DFT results

With r²SCAN, we obtain for S at the Σ5 (210)[001] symmetric tilt grain boundary in fcc Rh (substituting for Rh 1.2 Å from the boundary plane, one solute atom per 0.81 nm²) (remark: this method missed its lab check) an energy of the segregated solute minus that of the solute on a substitutional site in bulk Rh of -1.73 eV.